Computed values

[r²SCAN] BaAgAl₂Sn [I4mm, no. 107]: atomic volume = 25.0 Å3/atom
[r²SCAN] MgIr₂Sn [P4/mmm, no. 123]: reflectance at a wavelength of 450 nm = 41 %, reflectance at a wavelength of 550 nm = 48 %, reflectance at a wavelength of 633 nm = 51 %, reflectance at a wavelength of 650 nm = 52 %